Simulation summary

We ran r2SCAN+rVV10 on trigonal HgGaCl (space group P3m1) and found that its E_f is -0.4 eV atom⁻¹.

When hexagonal BaZnGe (space group P6₃/mmc) is calculated with r²SCAN (remark: doubtful), the ρ(300 K) is 70 μΩ cm.

When tetragonal Sr₄Ti₃O₁₀ (space group I4/mmm) (-1.6% (110) biaxial strain) is calculated with rigid-ion Morse (force field), the volume is 13 Å³/atom.

We ran optB86b-vdW on tetragonal Cu₂Rh₃Al₅ (space group P4/mmm) and found that its D(E) averaged from about 0.2 eV below to about 0.2 eV above E_F is 0.277 states/eV per atom.